Calculated properties

Cl at the Σ11 (113)[1-10] symmetric tilt grain boundary in fcc Cu (substituting for Cu, 4.72 solute atoms per nm²) was studied in LAK + Landauer transport (remark: the same calculation in r2SCAN missed its lab check on pure metals' clean boundaries; may not be converged), where its specific resistance added to the clean boundary's equals 0.835 fΩ m², its specific resistance equals 0.902 fΩ m², its mean electron reflection probability equals 50.5 % and its Landauer conductance per area equals 0.5600 ×10¹⁵ S/m².
dissociative ionization of gaseous Fe(C4H6)(CO)2 to Fe(C4H6)(CO)⁺ + CO + 2e⁻ by electron impact (ligand: butadiene) was studied in ωB97M-V//ωB97X-D3(BJ) (remark: not checked against measurements; a ground state's spin is unsure), where its thermochemical threshold energy at 0 K equals 7.46 eV.
Within harmonic transition-state theory on rev-vdW-DF2, detachment of the CH2CHCHCHCHCH ring from Ir(cyclo[CH2CHCHCHCHCH])* on Ir(211), with both the ring and Ir remaining adsorbed (remark: this method missed its lab check on barriers; a lower path, on which other bonds change too, may exist) is found to have a log10 of the forward rate constant in s⁻¹ (200 °C) of 3.9, a log10 of the forward rate constant in s⁻¹ (300 °C) of 5.4, a log10 of the forward rate constant in s⁻¹ (400 °C) of 6.6 and a log10 of the backward rate constant in s⁻¹ (300 °C, per site at unit coverages) of 5.6.
Within rev-vdW-DF2, the reaction CHCHCCH2O* → CCHCCH2O* + H* on Ru(10-11) is found to have a C-H distance in the transition state (breaking bond) of 1.59 Å, a magnitude of the transition state's imaginary frequency (rigid slab) of 802 cm-1, a net Bader charge on the adsorbate in the transition state of -1.20 e and a zero-point correction to the forward barrier of -0.13 eV.
Within PBEsol on HSE06 geometries, N at the O position (N_O) in rutile SnO2 [#136] (charge +2, spin 1/2, about C1 symmetry, nucleus: O with 3 Sn at 2.07 to 2.09 Å, 2.55 Å from the atom with the most spin) (remark: this charge is never the stable one) is found to have an isotropic ¹⁷O hyperfine coupling a of -3.07 MHz, an axial ¹⁷O hyperfine coupling b (A∥ = a + 2b) of -12.6 MHz, a quadrupole coupling eQVzz/h of ¹⁷O of 6.23 MHz and a net spin on the atom (in its Voronoi cell) of 0.074 electrons.
a 3-atom Co cluster on monolayer WS2 (lowest flat-lying form) was studied in r2SCAN+rVV10, where its shortest Co-Co distance within the cluster equals 2.82 Å, its shortest distance to a surface S atom equals 2.06 Å, its net Bader charge on the cluster equals 1.21 e, its net Hirshfeld spin moment on the cluster equals 3.3 μB and its adhesion energy against the free cluster frozen in this shape (positive if bound) equals 4.37 eV.
H interstitial defect in amorphous InGaZnO4 (168-atom supercell, sample 5) was studied in r2SCAN (remark: a learned potential made the glass; the activation energy is too high, to judge by measurements), where its long-range migration barrier from the deepest site (charge +1) equals 1.24 eV.
Within ωB97X-D3(BJ), the gas-phase oxidative addition Rh(MeCp) + NH3 → RhH(MeCp)(NH2) is found to have a Hirshfeld charge on the Rh in the first reactant of 0.23 e, a N-H distance (reacting bond in the second reactant) of 1.01 Å, a N-H Mayer bond order (reacting bond in the second reactant) of 1.00 and a Hirshfeld charge on the N in the second reactant of -0.33 e.
orthorhombic CaCuIn2 [#63] (r2SCAN-optimized geometry with lattice parameters a < c < b) was studied in r2SCAN with spin–orbit coupling, where its ballistic conductance per area (across the (111) plane) equals 0.407 ×10¹⁵ S/m².
Within ωB97M-V//PBE0-D3(BJ), the gas-phase reaction AlH3 + H2O → AlH2(OH) + H2 (remark: not checked against measurements) is found to have a reaction enthalpy at 298 K of -128.1 kJ/mol, a Gibbs energy of reaction at 298 K and 1 bar of -124 kJ/mol, a Gibbs energy of reaction at 500 K and 1 bar of -122 kJ/mol and a Gibbs energy of reaction at 700 K and 1 bar of -122 kJ/mol.
Within scalar-relativistic ωB97M-V, an isolated pair of neutral Cr and Ru atoms (lowest electronic state found, relative to the separate atoms) (remark: not checked against measurements) is found to have an interaction energy (0.25 Å apart) of 10761.1 eV, an interaction energy (0.3 Å apart) of 7032.4 eV, an interaction energy (0.35 Å apart) of 4700.8 eV, an interaction energy (0.4 Å apart) of 3278.9 eV, an interaction energy (0.45 Å apart) of 2351.6 eV and an interaction energy (0.5 Å apart) of 1725.1 eV.
Within r2SCAN ΔSCF, S on N's site next to a vacancy of Ga in wurtzite GaN [P63mc] (charge -2, atom: N with 3 Ga at 1.85 Å, 2.1 Å from the defect) (remark: such values missed their lab check) is found to have a core-level N 1s binding-energy shift (relative to the perfect crystal) of -2.21 eV, an initial-state part of the N 1s shift (relative to the perfect crystal) of -2.24 eV and a final-state (screening) part of the N 1s shift (relative to the perfect crystal) of 0.03 eV.
A substitutional Zn impurity at the B site in cubic boron nitride [F-43m] (defect charge -1, carrier-phonon scattering not included) was studied in HSE06 (partly with r2SCAN force constants) + T-matrix and Boltzmann transport (remark: the same calculation in r2SCAN missed its lab check on dopants that give free carriers; the defect's scattering is probably a little low), where its threshold defect concentration (lowering the lattice thermal conductivity at 300 K by 10%) equals 3.1e+18 cm⁻³ and its threshold defect concentration (lowering the lattice thermal conductivity at 300 K by 50%) equals 6.1e+19 cm⁻³.
Within ωB97M-V//ωB97X-D3(BJ), the breakup of free Ru(CO)3(OH2)⁺ into the CO⁺ fragment ion and its neutral partner Ru(CO)2(OH2) (remark: not checked against measurements) is found to have a dissociation energy at 0 K of 9.07 eV.
Within r2SCAN, charge-compensated Ga/Sc co-doped polar orthorhombic ZrO2 (Pca2_1) with Ga on 3.12% and Sc on 3.12% of cation sites and vacancies on 1.56% of O sites (0 GPa, Zr30GaScO63 quasirandom supercell, single configuration) (remark: not checked against measurements) is found to have a Hill bulk modulus of 198 GPa and a Hill shear modulus of 95 GPa.
Within r2SCAN + transition-state theory with a kT/h prefactor, a Si dangling bond bonded to two O atoms and one Si atom near the interface between SiO2 and Si(111) (1.4 Å into the amorphous SiO2 from interface 1, total charge +1, reaction: Si-H + H on an anion → bare Si + H2) (remark: one path at one site in one model; the reactants have a lower arrangement; the same calculation in HSE06 missed its lab check) is found to have a log10 of the zero-point-corrected forward rate per second (at 125 °C) of 7.4 and a log10 of the zero-point-corrected forward rate per second (at 400 °C) of 9.9.